{"formula": "orthorhombic ordered Hf0.5Ti0.5NiSn", "sg": "#31", "case": "(110) surface, 3.8 Å slab", "xc": "WC", "remark": "doubtful: it includes the strain energy of another functional's geometry", "surface energy γ [J/m2]": 2.1}
{"formula": "monoclinic GeSiTi", "sg": "#15", "case": "(001) surface, 4.3 Å slab", "xc": "PET-OMAD-S (machine-learned potential)", "surface energy γ [J/m2]": 1.7}
{"formula": "orthorhombic NbO4W", "sg": "#65", "case": "(010) surface, 3.5 Å slab", "xc": "PBEsol", "surface energy γ [J/m2]": 1.4}
{"formula": "In2GaAsSb2", "sg": "Imm2", "case": "(010) surface, 13.5 Å film", "xc": "rVV10", "remark": "doubtful: it includes the strain energy of another functional's geometry", "surface energy γ [J/m2]": 0.5}
{"formula": "HfTiSi4", "sg": "P2/c", "case": "(001) surface, 12.1 Å film", "xc": "PBEsol", "surface energy γ [J/m2]": 2.0}
{"formula": "hexagonal MnSb (manganese antimonide)", "sg": "#194", "case": "(10-10) surface, 13.8 Å slab", "xc": "PBEsol", "surface energy γ [J/m2]": 1.0}
{"formula": "YLuV2O8", "sg": "I-4m2", "case": "(100) surface, 7.1 Å film", "xc": "PET-MAD-S 1.6+D3(BJ) (machine-learned potential)", "surface energy γ [J/m2]": 0.8}
{"formula": "orthorhombic CGeSi4", "sg": "#44", "case": "(010) surface, 7.3 Å slab", "xc": "PBE", "remark": "doubtful: it includes the strain energy of another functional's geometry", "surface energy γ [J/m2]": 1.2}